crystal  symmetry  system  observed  functional  remark  electron affinity [eV]
cadmium selenide CdSe  -  (110) thin film, approx. thickness 13 Å, S instead of the outermost Se  -  PBE  -  4.67
As2Se3  -  neutral vacant Se site (site 1 of 3) in a sheet, 30-atom simulation cell  -  PBE  doubtful  4.36
Bi2Sb4Te9  C2/m  2D sheet, 2 ML  -  PBE+D3(BJ)  -  4.31
GaAs  -  (110) film, about 10 Å thick, with Sb for the outermost As  -  rev-vdW-DF2  -  4.25
Si  C2/m  (110) surface, 6.5 Å film, hydrogen-capped  -  LDA  -  3.08
ferroelectric LiTaO3  R3c  (11-20) surface, 7.7 Å film  -  PBE  -  3.86
cubic diamond (C)  -  (111) facet, hydrogen-terminated film, 22.7 Å thick  -  r²SCAN+D4  -  0.44
mercury zinc fluoride HgZnF4  Cmmm  (100) facet, 3.5 Å thick film  -  LDA  -  6.68
InGa2N3  Cmc21  (100) surface, 9.9 Å film  -  PBEsol  -  4.88
(100) tetragonal ZrO2 surface  -  7.2 Å thick film  ZrO2 (phase not stated): electron affinity = 2.07 eV  vdW-DF  -  2.71
Bi3SbSeTe5  Cm  2D sheet, 1-layer-thick film  -  PBE+D3(BJ)  doubtful  4.26
InGaS2  R3m  sheet, 2 layers  -  LDA  doubtful  4.37
(11-20) Sn2CGe surface  R3m  6.0 Å thick film  -  PBEsol  -  4.17
Sb2SeTe2  R3m  2D sheet, 2 ML  -  r²SCAN+D3(BJ)  doubtful  3.98
hexagonal InGaO3  P63/mmc  (10-10) surface, 11.5 Å film  -  PBEsol  -  4.99
2H-GaS  -  2D sheet, 2 ML  -  LDA  -  4.26